{"formula": "potassium thioantimonate (K3SbS4)", "sg": "I-43m", "case": "(001) face, slab thickness = 11.5 Å", "xc": "PW91", "electron affinity [eV]": 3.29}
{"formula": "AlIn2NP2", "sg": "P3m1", "case": "(11-20) face, slab thickness = 5.8 Å", "xc": "DFT-r2SCAN", "electron affinity [eV]": 4.38}
{"formula": "BiSbSe2Te", "sg": "R3m", "case": "ultrathin sheet, 1 layer thick", "xc": "rVV10", "electron affinity [eV]": 5.02}
{"formula": "C2SiTi", "sg": "P6_3mc", "case": "(11-20) face, slab thickness = 8.1 Å", "xc": "PW91", "electron affinity [eV]": 3.43}
{"formula": "anatase HfO2", "sg": "I41/amd", "case": "(001) surface, 5.3 Å film", "xc": "DFT-PBE", "electron affinity [eV]": 2.05, "measured": "HfO2 (phase not stated): electron affinity = 2.7 eV"}
{"formula": "Mo4SeS3Te4", "case": "sheet", "xc": "rSCAN", "remark": "doubtful", "electron affinity [eV]": 4.74}
{"formula": "WMoO6", "sg": "Pmc21", "case": "sheet, 3 layers", "xc": "rVV10", "remark": "doubtful", "electron affinity [eV]": 8.57}
{"formula": "orthorhombic tridymite (SiO2)", "sg": "C2221", "case": "(110) surface, 13.2 Å film", "xc": "PBEsol+D3", "electron affinity [eV]": 4.54, "measured": "SiO2 (phase not stated): electron affinity = 0.9 eV"}